Computed values

FeGeSbO₆ (P-31c) by r2SCAN+U => mean spins with what they induce (Fe) 5 μB